Within rSCAN, PtCu2Al [R3m] is found to have a density of electronic states g(E) within roughly 0.2 eV on either side of the Fermi level of 0.232 states/eV per atom.
LiMgGa₂Ge₂ [P3m1] (shear strain of +2.25% between the [0001] and [11̄00] directions) was studied in PBEsol, where its density of electronic states g(E) within roughly 0.2 eV on either side of the Fermi level equals 0.290 states/eV per atom, its strain energy per atom equals 0.771 meV/atom and its τ_shear equals 0.617 GPa.
A sheet of NbMoS4 was studied in LDA, where its density of electronic states g(E) within roughly 0.2 eV on either side of the Fermi level equals 0.483 states/eV per atom.
Within TPSS, CaSn [Cmcm] is found to have a density of electronic states g(E) within roughly 0.2 eV on either side of the Fermi level of 0.491 states/eV per atom.
TiVGe2 [R-3m] was studied in r²SCAN, where its density of electronic states g(E) within roughly 0.2 eV on either side of the Fermi level equals 0.767 states/eV per atom and its average Fermi velocity equals 2.580 10⁵ m/s.
Within WC, Nb2W3C2N3 [Pm] is found to have a density of electronic states g(E) within roughly 0.2 eV on either side of the Fermi level of 0.178 states/eV per atom.
VPtSe₄ [P2/m] was studied in WC, where its density of electronic states g(E) within roughly 0.2 eV on either side of the Fermi level equals 0.529 states/eV per atom, its spin polarization near the Fermi level equals 59.17 % and its maximum local spin moment equals 1.400 Bohr magnetons.
zinc silicon nitride [P6̄m2] (under an applied pressure of 8 GPa) was studied in rev-vdW-DF2, where its density of electronic states g(E) within roughly 0.2 eV on either side of the Fermi level equals 0.359 states/eV per atom and its average Fermi velocity equals 3.712 10⁵ m/s.